DFT results

Formula, Space group, Functional, Result
Sr3AuSn3Bi2, P-62m, r²SCAN+rVV10, "electrons per atom (filled shells, Au 5d) 9.7; band centre from the Fermi level (filled shells, Au 5d) -4.96 eV; electrons per atom (filled shells, Sn 5s) 1.7; band centre from the Fermi level (filled shells, Sn 5s) -6.96 eV; electrons per atom (filled shells, Sn 5p) 2.9; band centre from the Fermi level (filled shells, Sn 5p) -2.66 eV"
monoclinic Tl₂HoErSe₄, "P2/m, No. 10", r²SCAN+rVV10, electron mass (along b) 0.83 m_e; electron mass (at 5° from [10−1]) 0.84 m_e; electron mass (at 12° from [101]) 0.95 m_e